| compound | system | method | remark | result |
|---|---|---|---|---|
| clean m-WO$_{3}$(001) | etch step COF2(g) → COF (on 1 O) + F (on 1 W) (COF2 breaking its C-F bond), surface area of 1.08 nm² per cell | HSE06-D3(BJ)//r2SCAN+rVV10 | not checked against measurements | transition-state energy (relative to the separated reactants) 0.86 eV; reverse barrier 1.06 eV |
| Na$_{2}$Si$_{2}$O$_{5}$ glass | reaction Si-O + HF → Si-F + H-O of one molecule with one Si-O bond, one reaction site chosen for a low transition state: 1.57 Å bond, attacked Si 4-fold coordinated by O, leaving O linked to 1 Si and 3 Na, making angles of 94°, 99° and 127° with the bond | r2SCAN on r2SCAN+rVV10 geometries | barely checked against measurements; a learned potential made the glass; other bonds change too; probably about 0.2 eV too low, to judge by coupled cluster on molecules; the search is unsure in glasses with a metal; the attacked bond doesn't fully break; a higher saddle may lie on the way | transition-state energy (relative to the free gas and the empty glass) -0.62 eV |
| amorphous SiO2 of low density | reaction Si-O + HCl → Si-Cl + H-O of one molecule with one Si-O bond, at one 1.62 Å bond picked as typical, with the attacked Si bonded to 4 O, and the leaving O to 2 Si at an angle of 129° to the bond | PBE0-D3(BJ) on r2SCAN+rVV10 geometries | barely checked against measurements; the glass is a bond-switching model; probably about 0.2 eV too low, to judge by coupled cluster on molecules | transition-state energy (relative to the free gas and the empty glass) 1.59 eV; activation barrier (from the molecule's lowest state beside the bond) 1.86 eV |
| Ge(100)-(2×1), with one Br on each dimer atom | etch step (*Ge)2(*GeBr)GeBr + Cl(g) → (*Ge)2GeBrCl + *GeBr• (Cl• breaking the Ge-Ge dimer bond), 1.28 nm² cell | HSE06-D3(BJ)//r2SCAN+rVV10 | this method missed its lab check on barriers; a barrierless path may exist; semilocal DFT tends to lower or remove radicals' barriers; without the halogen atom's spin-orbit coupling | transition-state energy (relative to the separated reactants) -1.14 eV |
| InGaZnO$_{4}$ glass | reaction Ga-O + CH3OH → Ga-OCH3 + H-O of one molecule with one Ga-O bond, single reaction site chosen for low E$_{product}$, 1.84 Å bond, first shell of attacked Ga: 4 O, of leaving O: 2 Ga and 1 Zn, θ at O = 111° and 123° relative to the bond | PBE0-D3(BJ) on r2SCAN+rVV10 geometries | barely checked against measurements; a learned potential made the glass; other bonds change too; probably about 0.2 eV too low, to judge by coupled cluster on molecules; the search is unsure in glasses with a metal | transition-state energy (relative to the free gas and the empty glass) 1.34 eV |
| GeSe$_{2}$ glass | reaction Se-Se + HCl → Se-Cl + H-Se of one molecule with one Se-Se bond, averaged over 3 representative bonds | PBE0-D3(BJ) on r2SCAN+rVV10 geometries | barely checked against measurements; a learned potential made the glass; probably about 0.2 eV too low, to judge by coupled cluster on molecules; many such bonds gave no path; at some sites the attacked bond doesn't fully break; at some sites the gap nearly closes, so one determinant may be unreliable | transition-state energy (relative to the free gas and the empty glass) 1.56 eV; activation barrier (from the molecule's lowest state beside the bond) 1.99 eV |
| amorphous Si$_{3}$N$_{4}$ surface terminated with 4.3 NH$_{2}$ and 4.3 NH per nm² | etch step (*N)2(*NH)Si(NH2) + HF(g) + NH3(g) → (*N)2(*NH)SiF + NH3(g) + NH3(g) (HF replacing NH2, with NH3 as the proton's relay), Si site, reactant r(Si-N) = 1.71, 1.71, 1.81, 1.85 Å, rupture of the 1.71 Å bond, A$_{cell}$ = 1.16 nm² | rev-vdW-DF2//r2SCAN+rVV10 | r2SCAN+rVV10 missed its lab check on barriers; its edge-sharing tetrahedra may be unusually reactive; one patch of a glass that a learned potential made; one site of one small amorphous model; the surface is metastable, as it has a lower form | transition-state energy (relative to the separated reactants) -0.54 eV; reverse barrier (from the adsorbed products) 1.09 eV |